DFT results

Y<sub>4</sub>As<sub>3</sub>Bi in Cmmm, No. 65, at the lattice parameters of Y<sub>4</sub>Sb<sub>3</sub>Bi / r2SCAN+rVV10 / density of states within about 0.2 eV of the Fermi level: 0.074 states/eV per atom
Pd<sub>2</sub>Al in P6<sub>3</sub>/mmc, No. 194 / PBEsol+SOC / density of states within about 0.2 eV of the Fermi level: 0.285 states/eV per atom
ZrNi2Si2 in I4/mmm, -1% biaxial strain in the (001) plane / PBEsol / density of states within about 0.2 eV of the Fermi level: 0.630 states/eV per atom / energy relative to the unstrained cell: 2.046 meV/atom / mean in-plane stress, positive in tension: -2.424 GPa
In<sub>7</sub>Te in Fm-3m, No. 225, uniaxial strain ∥ [111]: +0.8% / HSE12s+SOC (remark: doubtful) / density of states within about 0.2 eV of the Fermi level: 0.406 states/eV per atom
Mg<sub>2</sub>Ni<sub>3</sub>Si Laves phase, uniaxial strain ∥ [0001]: -3% / HSE06 / density of states within about 0.2 eV of the Fermi level: 0.206 states/eV per atom
Zr<sub>2</sub>Mn<sub>3</sub>In in R-3m, No. 166, at p = 5 GPa / HSE06 / density of states within about 0.2 eV of the Fermi level: 0.462 states/eV per atom
Sc<sub>5</sub>In<sub>4</sub>Sn in P4/mmm, No. 123, at the lattice parameters of Sc<sub>5</sub>In<sub>4</sub>Ga / OFR2 / density of states within about 0.2 eV of the Fermi level: 1.009 states/eV per atom
Hf<sub>6</sub>CN<sub>2</sub> in P-31m, No. 162, biaxial ε<sub>∥</sub> = -1%, (10-10) plane / PBEsol / density of states within about 0.2 eV of the Fermi level: 0.859 states/eV per atom / energy relative to the unstrained cell: 3.818 meV/atom / mean in-plane stress, positive in tension: -4.059 GPa
Ta<sub>2</sub>HfS<sub>2</sub>Se<sub>4</sub> in P3m1, No. 156 / r2SCAN+D3(BJ) / density of states within about 0.2 eV of the Fermi level: 0.570 states/eV per atom
Ca<sub>3</sub>RhCu in P2<sub>1</sub>/m, No. 11, biaxial ε<sub>∥</sub> = +1.6%, (100) plane / AM05 (remark: doubtful) / density of states within about 0.2 eV of the Fermi level: 0.358 states/eV per atom
CoNi<sub>5</sub>Si<sub>3</sub> in Amm2, No. 38 / BLYP / density of states within about 0.2 eV of the Fermi level: 0.476 states/eV per atom
Pb<sub>2</sub>SnHgSe<sub>4</sub> in P2/m, No. 10 / HSE06 / density of states within about 0.2 eV of the Fermi level: 0.047 states/eV per atom